Calculated properties

[r2SCAN] ordered Sr0.5Ca0.5B6 (Fm-3m, #225): R at λ = 450 nm = 34 %, R at λ = 550 nm = 31 %, R at λ = 633 nm = 28 %, R at λ = 650 nm = 28 %
[r2SCAN] Sr2Pd2Sn3 (C2/m): R at λ = 450 nm = 49 %, R at λ = 550 nm = 53 %, R at λ = 633 nm = 52 %, R at λ = 650 nm = 53 %
[r2SCAN] ZrPdAl (P-62m): R at λ = 450 nm = 54 %, R at λ = 550 nm = 59 %, R at λ = 633 nm = 58 %, R at λ = 650 nm = 59 %
[r2SCAN] Y6Ni2Ru (Immm, #71): R at λ = 450 nm = 53 %, R at λ = 550 nm = 54 %, R at λ = 633 nm = 56 %, R at λ = 650 nm = 56 %